Calculated properties

Q: What does r2SCAN give for a Zn atom (with a share of the trapped electrons; neighbours O at 2.03, 2.04 and 2.04 Å; nearest metal In at 2.77 Å; 2.45 Å from the defect) at interstitial H (charge -1; as a hydroxyl; nearest metals Zn at 2.4 Å, Zn at 2.4 Å, Zn at 2.5 Å, Zn at 2.8 Å and In at 2.9 Å) in amorphous indium gallium zinc oxide with an atomic ratio of In:Ga:Zn = 1:1:2 (remark: a learned potential made the glass; it may ionize in a larger cell; metals trap two of the electrons, and in HSE06 such forms are almost never as stable as charge +1; includes a lasting rearrangement of the glass)?
A: The number of s electrons gained within the atom's sphere on introducing the defect is 0.06.

Q: What does HISS give for a •N≡Si2Ga dangling bond with an added H, near the interface of Si$_3$N$_4$ on polar-face GaN (Si$_3$N$_4$/GaN interface #1 (Ga-polar, (0001)), 1.4 Å on the amorphous Si$_3$N$_4$ side) (remark: one site in one model; a lower structure may be missing; not checked against measurements)?
A: The H binding energy E$_b$ (free-atom reference, positive if bound, E$_F$ at GaN midgap) is 3.81 eV and the energy released on binding a free H atom with the Fermi level at the bottom of the GaN conduction band is 1.78 eV.

Q: What does r2SCAN ΔSCF on r2SCAN+rVV10 geometries give for an F atom (bonded to Ti, and to Ti of the surface; one of 4 alike) of intact adsorbed TiF4 on clean (100)-oriented TiN surface (adsorbed at a surface density of 0.86 × 10¹⁴ per cm²) (remark: its lab check passed, but had no case like this)?
A: The binding energy of the F 1s photoemission line (zero at the Fermi level, calibrated using one measured line) is 685.30 eV.

Q: What does HSE06 on r2SCAN geometries give for an O atom (bonded to 4 In; 2.79 Å from the defect) at an O vacancy holding two H (charge 0; as two H on metals; the missing O was bonded to 4 In; nearest metals In at 2.1 Å, In at 2.2 Å, In at 2.5 Å, In at 2.5 Å and Ga at 3.6 Å) in amorphous indium gallium zinc oxide with an atomic ratio of In:Ga:Zn = 3:1:2 (remark: such values missed their lab check; a learned potential made the glass)?
A: The ¹⁷O quadrupole coupling C_Q (eQV_zz/h) is -1.79 MHz.

Q: What does PBEsol give for a 2-atom Ti cluster on β-Si3N4(10-10) with 4.5 NH2 and 4.5 NH per nm² (lowest form found, unreacted with the surface) (remark: the same calculation in r2SCAN+rVV10 missed its lab check; rests on an intact structure that is metastable against reacting with the surface; the flat form isn't level)?
A: The per-atom energy with the bulk metal as zero is 2.70 eV and the E$_b$/n relative to isolated gas-phase atoms (positive = bound) is 3.12 eV.

Q: What does HSE06 ΔSCF on r2SCAN+rVV10 geometries give for a surface Hf atom (bonded to 5 F and O, and to O of the adsorbate; 1.8 Å below the adsorbate-free surface's top heavy atom) beside intact adsorbed H2O2 on am-HfO$_2$ with a surface F concentration of 6.7 at./nm² (adsorbed at a surface density of 0.84 × 10¹⁴ per cm²) (remark: its lab check passed, but had no case like this; one small patch, and a learned potential made the glass; the surface is metastable, as it has a lower form; its calibration, in a metal, may not carry over; a bond of the surface opens; less sure for a transition metal in a compound)?
A: The Hf 4f7/2 BE (vs. E$_{vac}$ of the adsorbate-free surface, one-point calibration to experiment) is 23.41 eV.

Q: What does optB88-vdW//rev-vdW-DF2 give for the reaction SiCl3OC(CH3)(CHC(CH3)(O))* → acac* + SiCl3* on Co/Si-terminated CoSi2(110) (acac: acetylacetonate) (remark: not checked against measurements; a lower, chelated state may have been missed)?
A: The surface reaction energy ΔE, each adsorbate in its own cell is -0.53 eV.

Q: What does LAK on r2SCAN geometries give for an O atom (bonded to 3 In; 2.18 Å from the defect) at an O vacancy (charge +2; the missing O was bonded to 2 In, 1 Ga and 1 Zn; nearest metals In at 2.1 Å, Ga at 2.2 Å, In at 2.3 Å, Zn at 2.6 Å and In at 3.2 Å) in amorphous In-Ga-Zn oxide (In:Ga:Zn = 2:3:1) (remark: such values missed their lab check; a learned potential made the glass)?
A: The ¹⁷O quadrupole coupling C_Q (eQV_zz/h) is 5.92 MHz.

Q: What does r2SCAN give for N on Ge's site next to interstitial O in diamond-cubic Ge (space group Fd-3m) (at the measured lattice, charge -1, C1 symmetry, local vibrational mode: the highest of 4, an asymmetric Ge-O-Ge stretch)?
A: The ν$_{harm}$(¹⁸O) − ν$_{harm}$(¹⁶O) for isotopic substitution of the defect O is -42.3 cm^-1 and the harmonic ¹⁴N → ¹⁵N isotope shift for the defect N atom is -0.6 cm^-1.

Task: estimate the ωB97X-D3(BJ) result for the transition state of the gas-phase protolysis SiH2I2 + HN(CH3)2 → SiHI2N(CH3)2 + H2 (singlet path).
Answer: d(H–H) of the forming bond 1.07 Å and Mayer bond-order index for the developing H-H bond 0.45

Task: estimate the HSE06 result for Sr on Al's site in wurtzite AlN (space group P63mc) (charge +2, spin 3/2, about Cs symmetry, nucleus: Al with 4 N at 1.87 to 1.92 Å, 1.92 Å from the atom with the most spin) (remark: the ground state is unsure; the isotropic part lacks core polarization).
Answer: a$_{iso}$(²⁷Al) -8.83 MHz and ²⁷Al anisotropic hyperfine constant b (A∥ = a + 2b) 0.30 MHz

Q: What does LAK on r2SCAN geometries give for an O atom (bonded to 3 Ga; to 1 In and 2 Ga without the defect; 2.16 Å from the defect) at an O vacancy (charge 0; the missing O was bonded to 2 In and 2 Ga; nearest metals In at 1.8 Å, Ga at 1.8 Å, In at 2.1 Å, Ga at 2.3 Å and Ga at 3.7 Å) in amorphous indium-gallium oxide (2:1 In:Ga) (remark: such values missed their lab check; a learned potential made the glass)?
A: The ¹⁷O quadrupole coupling C_Q (eQV_zz/h) is 5.12 MHz.

Task: estimate the HSE06 result for a Zr-on-Y substitution (ZrY) in C-type yttria (charge 0, spin 1/2, on the Y site with 6 O at a mean 2.28 Å, about C3 symmetry, nucleus: Zr with 6 O at 2.17 to 2.25 Å, part of the defect and with the most spin) (remark: hardly checked against measurements for such a metal; the orbital term is left out, and may be large; the isotropic part lacks core polarization).
Answer: anisotropic component (A∥ − A$_{iso}$)/2 of the ⁹¹Zr hyperfine tensor -10.1 MHz

Task: estimate the r2SCAN on r2SCAN+rVV10 geometries result for the (010) 180° domain wall in orthorhombic Pca21 Hf$_{0.500}$Zr$_{0.500}$O$_2$ (phase flip of the tetragonal pattern, polar layers coincident across the wall, Pbca-like local stacking, a single random decoration of 168 lattice sites) (remark: not checked against measurements).
Answer: wall energy -20 mJ/m²

Q: What does HSE06 give for Bi on Zn's site in wurtzite ZnO (space group P63mc) (charge +2, spin 1/2, about C3v symmetry, nucleus: O with 4 Zn at 1.93 to 1.98 Å, 5.3 Å from the atom with the most spin, mean of 3 alike)?
A: The oxygen-17 hyperfine interaction tensor eigenvalue closest to zero is -2.05 MHz, the intermediate-magnitude principal value of the ¹⁷O hyperfine tensor is -2.06 MHz, the ¹⁷O A-tensor eigenvalue of largest magnitude is -4.10 MHz and the core contribution to the ¹⁷O Fermi contact term is 0.47 MHz.

Q: What does harmonic transition-state theory on optB88-vdW//rev-vdW-DF2 give for the reaction Ru(chd)(CO)3* → Ru(cyclo[CH2CHCHCHCHCH])(CO)3* + H* on Ru(10-15) precovered with 5.9 O per nm² (1.69 nm² cell, chd: 1,3-cyclohexadiene) (remark: the same calculation in rev-vdW-DF2 missed its lab check on clean surfaces' barriers; a ligand is bound by another atom than usual; the layer rearranges into a higher form than its reference, and a lower one may exist; an adsorbed state may be short-lived; the search may have missed a lower arrangement of the layer; may be too fast, as any rise to the separated fragments isn't counted)?
A: The 200 °C forward rate constant, log10(k/s⁻¹) is 0.8, the 300 °C forward rate constant, log10(k/s⁻¹) is 3.0 and the 400 °C forward rate constant, log10(k/s⁻¹) is 4.5.

Task: estimate the RPBE on r2SCAN+rVV10 geometries result for a ferroelectric o-phase (Pca21) HfO$_2$ (111) layer between two grounded Ru (0001) contacts (6 cation planes thick, hcp Ru strained to fit the film, abrupt single-domain model, polarization counted from cubic fluorite, with 1/2 N added for each outermost cation at its top interface, polarized away from the top interface) (remark: not checked against measurements; includes any change in the interface's reconstruction).
Answer: energy of the N-enriched interface relative to the stoichiometric one (N$_2$ reservoir at 0 K, no corrections) 0.04 eV per N added

Task: estimate the r2SCAN result for $\mathrm{Cl_{i}}$ diffusion in hafnium diboride (space group P6/mmm) (Cl in 2-fold B coordination at the rate-determining saddle point for three-dimensional diffusion).
Answer: shortest chlorine-boron distance 1.67 Å, distance from Cl to the nearest ideal B lattice site 1.08 Å and jump length of Cl 1.14 Å

Q: What does PBEsol give for the band of the antisymmetric C-H stretch of CH3 bonded to C (mixed with the C-H stretch of CH2 bonded to two C; 2 modes per cell) at the reacting site after the step O-H* + Si(nPr)Cl3 → O-Si(nPr)Cl2* + HCl on hydroxyl-terminated α-Al$_2$O$_3$(0001) (15.3 μ-OH/nm²) (cell area 1.4 nm²) (remark: the product may have lower forms)?
A: The mean bond distance of the stretching bonds is 1.105 Å.

Q: What does r2SCAN on r2SCAN+rVV10 geometries give for an O atom (in C4O4W; bonded to C, and to 3 Ta of the surface; one of 3 alike) of the adsorbed product of the step W(CO)5* → W(CO)4* + CO* (earlier: W(CO)6 dissociates at its bond to CO) on uncovered (110) face of tantalum (adsorbed at a surface density of 0.81 × 10¹⁴ per cm²) (remark: the product may have lower forms)?
A: The ground-state Bader charge of O is -1.20 e, the Bader charge of O with the core hole (hole charge included) is -0.78 e, the core-hole-induced increase in the adsorbate's Bader electron count (overestimates CT) is 0.76 and the spread of initial-state O 1s binding-energy shifts over like sites (maximum minus minimum) is 0.06 eV.

Task: estimate the r2SCAN+rVV10 result for one triplet O2 molecule in Ta$_2$O$_5$ (amorphous) (at one cell's bottleneck, in a ring of 6 Ta and 6 O atoms, centred 1.67 Å from the nearest atom of the undisturbed glass, closest contact O to O 2.32 Å) (remark: not checked against measurements; a learned potential made the glass; bonds of the glass change; the search can miss sites where the gas takes an electron or reacts).
Answer: activation energy for permeation, from the gas phase to the top of the easiest path through the glass 1.99 eV, energy barrier for diffusion along the easiest path through the glass (highest point minus lowest-energy site) 2.06 eV and ZPVE contribution to the permeation energy barrier 0.06 eV

Task: estimate the r2SCAN result for a Ga atom (bonded to 4 O; 3.91 Å from the defect) at an O vacancy (charge 0; the missing O was bonded to 2 In and 2 Zn; nearest metals In at 1.8 Å, In at 1.9 Å, Zn at 2.0 Å, Zn at 2.6 Å and Ga at 3.7 Å) in amorphous indium gallium zinc oxide with an atomic ratio of In:Ga:Zn = 5:1:6 (remark: such values missed their lab check; a learned potential made the glass).
Answer: C_Q (e²qQ/h) of ⁷¹Ga -8.9 MHz and quadrupolar asymmetry 0.62

Task: estimate the transition-state theory with Eckart tunneling on ωB97M-V//ωB97X-D3(BJ) result for the gas-phase protolysis RhCp(CO)2 + CH3CH2OH → Rh(CH3CH2O)(CO)2 + CpH (remark: this method missed its lab check on rates).
Answer: common logarithm of the high-pressure limiting rate coefficient in cm³ molecule⁻¹ s⁻¹ at 100 °C -30.6, common logarithm of the high-pressure limiting rate coefficient in cm³ molecule⁻¹ s⁻¹ at 200 °C -27.1, common logarithm of the high-pressure limiting rate coefficient in cm³ molecule⁻¹ s⁻¹ at 300 °C -25.0 and common logarithm of the high-pressure limiting rate coefficient in cm³ molecule⁻¹ s⁻¹ at 400 °C -23.5

Task: estimate the r2SCAN+rVV10 result for the reaction B(CH3)3(g) → B(CH3)2* + CH3* (dissociative adsorption) at the two atoms of one dimer (bare C and bare C) on otherwise H-covered diamond(001)-2×1 (1.01 nm² cell) (remark: this method missed its lab check on barriers).
Answer: E$_a$ from the adsorbed state 0.62 eV, transition-state energy relative to the separated reactants 0.24 eV, backward reaction barrier 2.57 eV and E$_a$,overall (largest energy increase from any state to a later one) 0.62 eV